Simulation summary

Task: estimate the HSE06-D3(BJ) on r2SCAN+rVV10 geometries result for a bilayer of GaSe-type Ga2SSe (Se-Ga-Ga-S from the bottom) on ZrS2 midway between AbC AbbA and AbC BccB stacking (atomic planes listed from the bottom, A/B/C for anions, layers strained to share one in-plane unit cell) (remark: not checked against measurements; sensitive to the layer spacing, which this method didn't relax).
Answer: energy relative to AbC AbbA stacking 30.07 meV per unit cell

Task: estimate the r2SCAN+rVV10 result for a bilayer of GaSe-type Ga2SSe (S-Ga-Ga-Se from the bottom) on HfS2 with its upper layer shifted 5/12 of the cell's long diagonal from AbC CaaC stacking (bottom-to-top lettering, capital letters mark anions, one common strained lattice for all layers, AbC AbbA registry at 1/3) (remark: not checked against measurements).
Answer: energy relative to AbC AbbA stacking 9.76 meV per unit cell, interlayer spacing d (between the facing atomic planes) 3.151 Å and electrostatic potential difference (vacuum above minus vacuum below) 237.6 mV

Q: What does r2SCAN+rVV10 give for a bilayer of GaSe-type Ga2SSe (S-Ga-Ga-Se from the bottom) on SnS2 midway between AbC AbbA and AbC BccB stacking (atomic planes listed from the bottom, A/B/C for anions, layers strained to share one in-plane unit cell) (remark: not checked against measurements)?
A: The energy relative to AbC AbbA stacking is 14.82 meV per unit cell, the interlayer spacing d (between the facing atomic planes) is 3.240 Å and the electrostatic potential difference (vacuum above minus vacuum below) is 243.0 mV.

Q: What does r2SCAN+rVV10 give for a bilayer of GaSe-type GaInSe2 (Se-In-Ga-Se from the bottom) on SnSe2 in AbC CaaC stacking (atomic planes listed from the bottom, A/B/C for anions, layers strained to share one in-plane unit cell) (remark: not checked against measurements)?
A: The energy relative to AbC AbbA stacking is 76.32 meV per unit cell, the interlayer spacing d (between the facing atomic planes) is 3.865 Å and the electrostatic potential difference (vacuum above minus vacuum below) is 271.4 mV.

Q: What does LDA give for a bilayer of GaSe-type GaInS2 (S-In-Ga-S from the bottom) on PtSe2 in AbC CaaC stacking (atomic planes listed from the bottom, A/B/C for anions, layers strained to share one in-plane unit cell) (remark: not checked against measurements)?
A: The energy relative to AbC AbbA stacking is 73.59 meV per unit cell, the interlayer spacing d (between the facing atomic planes) is 3.606 Å and the electrostatic potential difference (vacuum above minus vacuum below) is 353.8 mV.

Q: What does r2SCAN+rVV10 give for a bilayer of GaSe-type Ga2SeTe (Se-Ga-Ga-Te from the bottom) on SnSe2 with its upper layer shifted 5/6 of the cell's long diagonal from AbC CaaC stacking (sites lettered from the bottom, anions in capitals, strained to a common lattice, AbC AbbA is at 1/3) (remark: not checked against measurements)?
A: The energy relative to AbC AbbA stacking is 54.09 meV per unit cell, the interlayer spacing d (between the facing atomic planes) is 3.615 Å and the electrostatic potential difference (vacuum above minus vacuum below) is 400.2 mV.

Task: estimate the LDA result for a bilayer of GaSe-type Ga2SSe (Se-Ga-Ga-S from the bottom) on PtSe2 in AbC CaaC stacking (atomic planes listed from the bottom, A/B/C for anions, layers strained to share one in-plane unit cell) (remark: not checked against measurements).
Answer: energy relative to AbC AbbA stacking 67.88 meV per unit cell, interlayer spacing d (between the facing atomic planes) 3.732 Å and electrostatic potential difference (vacuum above minus vacuum below) -131.8 mV